B3LYP-D4/C-PCM predicts that the MoO<sub>3</sub> model cluster MoO<sub>2</sub>(OH)-OMoO<sub>2</sub>OH at the second transition state of its molybdenum–oxygen bond scission by HF in aqueous medium (no further explicit waters, etchant at 1 mol/L, a path on which the metal first binds the new group; at this point: Mo-O breaks) has a Mo(central)–O(leaving) bond length of 3.378 angstrom and an unsigned wavenumber of the imaginary mode of 86 cm-1.